compound  symmetry  system  method  remark  result
trigonal In2AlAsSb2 (11-20) surface  P3m1, #156  9.0 Å film  PBEsol  -  electron affinity 3.75 eV
monoclinic Zn3Al2SnO8 (zinc aluminum tin oxide)  Cm, #8  Pb at the Al position (Pb_Al) (site 2 of 2), 1 in 4  SevenNet-l3i5 (machine-learned potential)  -  substitution energy 6.64 eV
TaMoC2  P-6m2  O substituting for C, 1 in 24  LDA  doubtful: it includes the strain energy of another functional's geometry  substitution energy -4.37 eV
intermetallic CoNiAl2  -  thin film exposing the (110) face, about 8 Å thick, with In for the outermost Al  PBEsol  -  work function 4.28 eV
rhombohedral InGa3AlP5 (indium gallium aluminum phosphide)  R3m, #160  neutral antisite In on the P sublattice (In_P) (site 3 of 5), 40-atom cell  PBEsol  doubtful  net spin moment of the cell 0.222 μB; largest spin moment on one atom 0.017 μB
ZrTiC2  Pmmn  (010) surface, 7.2 Å film  LDA  -  work function 4.22 eV
rhombohedral Al2AsSb (11-20) surface  R3m, #160  18.7 Å film  LDA  -  surface energy 0.72 J/m2
tetragonal intermetallic NbW2  I4/mmm, #139  neutral Nb-site vacancy (V_Nb), 27-atom cell  PBE  -  mean outward shift of the defect site's first shell of neighbours -0.029 Å; largest shift of a host atom 0.032 Å
GaSb  I-4m2  (100) surface, 11.1 Å film  RPBE+D3  doubtful: it includes the strain energy of another functional's geometry  surface energy 0.53 J/m2
Co2ZrSi2  I4/mmm  (100) surface, 3.7 Å film  revPBE  -  work function 4.30 eV
orthorhombic germanium(II) telluride (100) surface  Pnma, #62  12.0 Å film  PBE  -  ionization energy 4.28 eV
Cu2InAlO4  P-3m1  -  MACE-MPA-0 (machine-learned potential)  -  volume 12.3 Å³/atom